Simulation summary

Q: What does r2SCAN meta-GGA give for an In atom (bonded to 6 O; 3.38 Å from the defect) at interstitial H (charge -1; as H on metal; nearest metals Ga at 1.6 Å, Ga at 2.2 Å, Ga at 3.2 Å, Ga at 3.3 Å and In at 3.4 Å) in amorphous In-Ga-Zn oxide (In:Ga:Zn = 1:4:1) (remark: such values missed their lab check, which had only other elements; a learned potential made the glass; usually not the lowest form at this charge; includes a lasting rearrangement of the glass)?
A: The C_Q(¹¹⁵In) is -339 MHz and the asymmetry parameter η of the electric field gradient tensor is 0.33.

Task: estimate the r2SCAN meta-GGA result for an In atom (bonded to 6 O; to 5 O without the defect; 3.87 Å from the defect) at an O vacancy (charge +2; the missing O was bonded to 2 In and 1 Ga; nearest metals Ga at 2.0 Å, In at 2.0 Å, In at 2.9 Å, In at 3.4 Å and Ga at 3.5 Å) in amorphous indium gallium zinc oxide with an atomic ratio of In:Ga:Zn = 1:2:1 (remark: such values missed their lab check, which had only other elements; a learned potential made the glass; includes a lasting rearrangement of the glass).
Answer: C_Q(¹¹⁵In) 201 MHz and asymmetry parameter η of the electric field gradient tensor 0.83

Q: What does LAK on r2SCAN geometries give for an In atom (bonded to 4 O; to 5 O without the defect; 3.76 Å from the defect) at an O vacancy (charge +2; the missing O was bonded to 1 In, 1 Ga and 1 Zn; nearest metals In at 2.2 Å, Zn at 2.2 Å, Ga at 2.8 Å, Zn at 3.1 Å and In at 3.5 Å) in low-density amorphous InGaZnO4 (5.24 g/cm³) (remark: such values missed their lab check, which had only other elements; a learned potential made the glass; includes a lasting rearrangement of the glass; the sign means little, as η is near 1)?
A: The C_Q(¹¹⁵In) is 153 MHz.

Q: What does r2SCAN meta-GGA give for an In atom (bonded to 5 O and 1 H; to 5 O without the defect; 1.91 Å from the defect) at interstitial H (charge -1; as H on metal; nearest metals Zn at 1.7 Å, In at 1.9 Å, Zn at 3.2 Å, Ga at 3.3 Å and Ga at 3.3 Å) in amorphous indium gallium zinc oxide with an atomic ratio of In:Ga:Zn = 1:1:2 (remark: such values missed their lab check, which had only other elements; a learned potential made the glass; usually not the lowest form at this charge)?
A: The C_Q(¹¹⁵In) is 159 MHz and the asymmetry parameter η of the electric field gradient tensor is 0.48.

Q: What does r2SCAN meta-GGA give for an In atom (neighbours O at 2.08, 2.11, 2.14, 2.16 and 2.24 Å; nearest metal In at 3.27 Å; 2.74 Å from the defect) at interstitial H (charge +1; as a hydroxyl; nearest metals In at 2.7 Å, In at 2.7 Å, In at 2.7 Å, In at 2.8 Å and In at 2.9 Å) in am-In2O3 (remark: such values missed their lab check, which had only other elements; a learned potential made the glass)?
A: The C_Q(¹¹⁵In) is 81 MHz and the asymmetry parameter η of the electric field gradient tensor is 0.55.

Task: estimate the LAK on r2SCAN geometries result for an In atom (bonded to 5 O; 3.76 Å from the defect) at interstitial H (charge -1; as a hydroxyl; nearest metals In at 2.7 Å, In at 2.7 Å, In at 2.9 Å, In at 3.0 Å and Ga at 3.0 Å) in amorphous indium gallium zinc oxide with an atomic ratio of In:Ga:Zn = 3:1:1 (remark: such values missed their lab check, which had only other elements; a learned potential made the glass; metals trap two of the electrons, and in HSE06 such forms are almost never as stable as charge +1).
Answer: C_Q(¹¹⁵In) -79 MHz

Task: estimate the LAK on r2SCAN geometries result for an In atom (with a share of the trapped electrons; neighbours O at 2.12, 2.16 and 2.32 Å; nearest metal In at 2.82 Å; 2.87 Å from the defect) at interstitial H (charge -1; as a hydroxyl; nearest metals In at 2.4 Å, In at 2.6 Å, In at 2.6 Å, In at 2.9 Å and In at 3.0 Å) in amorphous In-Zn mixed oxide with a molar In-to-Zn ratio of 5:1 (remark: such values missed their lab check, which had only other elements; a learned potential made the glass; it may ionize in a larger cell; metals trap two of the electrons, and in HSE06 such forms are almost never as stable as charge +1; includes a lasting rearrangement of the glass).
Answer: C_Q(¹¹⁵In) -422 MHz and asymmetry parameter η of the electric field gradient tensor 0.85

Task: estimate the LAK on r2SCAN geometries result for an In atom (bonded to 5 O and 1 H; to 5 O without the defect; 1.78 Å from the defect) at an O vacancy holding one H (charge -1; as H on metal; the missing O was bonded to 1 In, 1 Ga and 2 Zn; nearest metals In at 1.8 Å, Zn at 2.0 Å, Zn at 2.3 Å, Ga at 2.7 Å and Ga at 3.5 Å) in amorphous In-Ga-Zn oxide (In:Ga:Zn = 2:1:1) (remark: such values missed their lab check, which had only other elements; a learned potential made the glass; it may ionize in a larger cell; metals trap two of the electrons, and in HSE06 such forms are almost never as stable as charge +1).
Answer: C_Q(¹¹⁵In) -303 MHz

Q: What does HSE06 on r2SCAN geometries give for an In atom (bonded to 5 O; 3.56 Å from the defect) at interstitial H (charge -1; as a hydroxyl; nearest metals Zn at 2.3 Å, Zn at 2.6 Å, Zn at 2.6 Å, Zn at 2.6 Å and Zn at 2.7 Å) in amorphous In-Zn mixed oxide with a molar In-to-Zn ratio of 1:2 (remark: such values missed their lab check, which had only other elements; a learned potential made the glass; it may ionize in a larger cell; metals trap two of the electrons, and in HSE06 such forms are almost never as stable as charge +1; the sign means little, as η is near 1)?
A: The C_Q(¹¹⁵In) is 162 MHz.

Q: What does HSE06 on r2SCAN geometries give for an In atom (bonded to 4 O; 3.06 Å from the defect) at an O vacancy holding one H (charge +1; as H on metal; the missing O was bonded to 3 In and 1 Ga; nearest metals In at 2.1 Å, Ga at 2.2 Å, In at 2.3 Å, In at 2.7 Å and Zn at 3.0 Å) in amorphous indium gallium zinc oxide with an atomic ratio of In:Ga:Zn = 4:1:1 (remark: such values missed their lab check, which had only other elements; a learned potential made the glass)?
A: The C_Q(¹¹⁵In) is 97 MHz.

Task: estimate the HSE06 on r2SCAN geometries result for an In atom (bonded to 6 O; 3.72 Å from the defect) at an O vacancy holding one H (charge +1; as H on metal; the missing O was bonded to 3 In; nearest metals In at 2.0 Å, In at 2.3 Å, In at 2.5 Å, Zn at 3.6 Å and In at 3.7 Å) in amorphous indium gallium zinc oxide with an atomic ratio of In:Ga:Zn = 3:1:2 (remark: such values missed their lab check, which had only other elements; a learned potential made the glass).
Answer: C_Q(¹¹⁵In) -246 MHz

Q: What does HSE06 on r2SCAN geometries give for an In atom (bonded to 5 O; 3.33 Å from the defect) at an O vacancy holding one H (charge -1; as H on metal; the missing O was bonded to 3 In; nearest metals In at 2.0 Å, In at 2.0 Å, In at 2.2 Å, In at 3.3 Å and In at 3.8 Å) in amorphous In-Zn mixed oxide with a molar In-to-Zn ratio of 2:1 (remark: such values missed their lab check, which had only other elements; a learned potential made the glass; the structure isn't a minimum in HSE06; it may ionize in a larger cell; metals trap two of the electrons, and in HSE06 such forms are almost never as stable as charge +1; includes a lasting rearrangement of the glass)?
A: The C_Q(¹¹⁵In) is -142 MHz.

Q: What does HSE06 on r2SCAN geometries give for an In atom (bonded to 5 O; 3.36 Å from the defect) at interstitial H (charge -1; as a hydroxyl; nearest metals Zn at 2.6 Å, In at 2.7 Å, In at 2.7 Å, Zn at 2.9 Å and In at 2.9 Å) in amorphous indium gallium zinc oxide with an atomic ratio of In:Ga:Zn = 2:1:2 (remark: such values missed their lab check, which had only other elements; a learned potential made the glass; it may ionize in a larger cell; metals trap two of the electrons, and in HSE06 such forms are almost never as stable as charge +1)?
A: The C_Q(¹¹⁵In) is 344 MHz.

Q: What does HSE06 on r2SCAN geometries give for an In atom (bonded to 6 O; 3.57 Å from the defect) at an O vacancy holding one H (charge +1; as H on metal; the missing O was bonded to 1 In and 2 Ga; nearest metals Ga at 2.0 Å, In at 2.0 Å, Ga at 2.4 Å, Ga at 3.5 Å and Zn at 3.5 Å) in amorphous indium gallium zinc oxide with an atomic ratio of In:Ga:Zn = 2:3:1 (remark: such values missed their lab check, which had only other elements; a learned potential made the glass; the sign means little, as η is near 1)?
A: The C_Q(¹¹⁵In) is -120 MHz.

Q: What does r2SCAN meta-GGA give for an In atom (bonded to 6 O; 2.80 Å from the defect) at interstitial H (charge -1; as H on metal; nearest metals Zn at 1.6 Å, Zn at 1.8 Å, In at 2.6 Å, In at 2.8 Å and Zn at 3.2 Å) in amorphous In-Zn oxide (In:Zn = 1:1) (remark: such values missed their lab check, which had only other elements; a learned potential made the glass; usually not the lowest form at this charge; includes a lasting rearrangement of the glass; the sign means little, as η is near 1)?
A: The C_Q(¹¹⁵In) is 89 MHz and the asymmetry parameter η of the electric field gradient tensor is 0.92.

Q: What does LAK on r2SCAN geometries give for an In atom (bonded to 6 O; to 5 O without the defect; 3.57 Å from the defect) at interstitial H (charge -1; as H on metal; nearest metals Zn at 1.7 Å, In at 1.7 Å, Zn at 2.5 Å, In at 3.1 Å and In at 3.3 Å) in amorphous In-Ga-Zn oxide (In:Ga:Zn = 5:1:3) (remark: such values missed their lab check, which had only other elements; a learned potential made the glass; usually not the lowest form at this charge)?
A: The C_Q(¹¹⁵In) is -259 MHz.

Task: estimate the LAK on r2SCAN geometries result for an In atom (bonded to 6 O; 2.74 Å from the defect) at interstitial H (charge +1; as a hydroxyl; nearest metals Ga at 2.5 Å, In at 2.7 Å, Ga at 2.9 Å, Ga at 3.2 Å and In at 3.2 Å) in amorphous In-Ga oxide (In:Ga = 3:1) (remark: such values missed their lab check, which had only other elements; a learned potential made the glass).
Answer: C_Q(¹¹⁵In) -170 MHz

Q: What does LAK on r2SCAN geometries give for an In atom (bonded to 5 O; 3.76 Å from the defect) at an O vacancy holding one H (charge +1; as H on metal; the missing O was bonded to 3 In; nearest metals In at 2.0 Å, In at 2.5 Å, Zn at 2.8 Å, In at 2.9 Å and In at 3.3 Å) in amorphous indium gallium zinc oxide with an atomic ratio of In:Ga:Zn = 4:2:3 (remark: such values missed their lab check, which had only other elements; a learned potential made the glass)?
A: The C_Q(¹¹⁵In) is -242 MHz.

Q: What does HSE06 on r2SCAN geometries give for an In atom (bonded to 6 O at 2.08 to 2.61 Å) in amorphous In-Ga-Zn oxide (In:Ga:Zn = 5:1:6) (defect-free, quenched sample 1) (remark: such values missed their lab check, which had only other elements; a learned potential made the glass)?
A: The C_Q(¹¹⁵In) is 329 MHz.

Q: What does HSE06 on r2SCAN geometries give for an In atom (bonded to 6 O; 3.82 Å from the defect) at an O vacancy holding one H (charge +1; as H on metal; the missing O was bonded to 1 In and 3 Zn; nearest metals Zn at 1.7 Å, Zn at 1.9 Å, In at 2.2 Å, Zn at 2.5 Å and Ga at 3.6 Å) in amorphous indium gallium zinc oxide with an atomic ratio of In:Ga:Zn = 1:1:4 (remark: such values missed their lab check, which had only other elements; a learned potential made the glass)?
A: The C_Q(¹¹⁵In) is 93 MHz.

Q: What does LAK on r2SCAN geometries give for an In atom (bonded to 5 O; 3.90 Å from the defect) at an O vacancy holding one H (charge +1; as H on metal; the missing O was bonded to 1 In, 2 Ga and 1 Zn; nearest metals Ga at 1.8 Å, Zn at 2.0 Å, Ga at 2.3 Å, In at 2.6 Å and In at 3.3 Å) in amorphous indium gallium zinc oxide with an atomic ratio of In:Ga:Zn = 2:1:3 (remark: such values missed their lab check, which had only other elements; a learned potential made the glass)?
A: The C_Q(¹¹⁵In) is 278 MHz.

Q: What does HSE06 on r2SCAN geometries give for an In atom (bonded to 5 O; 3.82 Å from the defect) at an O vacancy (charge +2; the missing O was bonded to 3 In; nearest metals In at 1.9 Å, In at 2.2 Å, In at 2.6 Å, In at 3.5 Å and In at 3.7 Å) in amorphous indium gallium zinc oxide with an atomic ratio of In:Ga:Zn = 10:1:1 (remark: such values missed their lab check, which had only other elements; a learned potential made the glass; the structure isn't a minimum in HSE06; includes a lasting rearrangement of the glass)?
A: The C_Q(¹¹⁵In) is -232 MHz.

Task: estimate the r2SCAN meta-GGA result for an In atom (with a share of the trapped electrons; neighbours O at 2.05, 2.25 and 2.35 Å; H at 2.23 Å; nearest metal In at 2.91 Å; 1.71 Å from the defect) at an O vacancy holding one H (charge -1; as H on metal; the missing O was bonded to 3 In and 1 Ga; nearest metals In at 1.7 Å, Ga at 2.2 Å, In at 2.2 Å, Ga at 2.5 Å and Ga at 3.5 Å) in amorphous In-Ga mixed oxide with a molar In-to-Ga ratio of 2:1 (remark: such values missed their lab check, which had only other elements; a learned potential made the glass; metals trap two of the electrons, and in HSE06 such forms are almost never as stable as charge +1).
Answer: C_Q(¹¹⁵In) -435 MHz and asymmetry parameter η of the electric field gradient tensor 0.79